Computed values

bare CoSi2(111), ending in a Si-Co-Si trilayer, surface Co atom (bonded to 7 Si, and to Si of the adsorbate; 0.4 Å below the adsorbate-free surface's top heavy atom) beside reacted SiH3(NiPr2) (split into C6H16NSi (on Co and Si) and H (on Co and Si)), coverage 0.91 per nm²; PBEsol ΔSCF on r2SCAN+rVV10 geometries (remark: its lab check passed, but had no case like this; other products may be lower); Co 2p3/2 CLS relative to the substrate component: 0.10 eV
uncovered (0001) face of cobalt, surface Co atom (bonded to 9 Co, and to Ga of the adsorbate; level with the adsorbate-free surface's top heavy atom; one of 3 alike) beside reacted GaEt3 (split into C4H10Ga (on Co) and C2H5 (on Co)), areal coverage of 1.19 per square nanometer; r2SCAN ΔSCF on r2SCAN+rVV10 geometries (remark: its lab check passed, but had no case like this; other products may be lower; about the mean of a spin-split line); Co 2p3/2 CLS relative to the substrate component: -0.10 eV; Co 2p3/2 XPS shift due to initial-state effects, measured from the substrate's own peak: -0.13 eV; final-state contribution to the Co 2p3/2 core-level shift relative to the substrate peak: 0.03 eV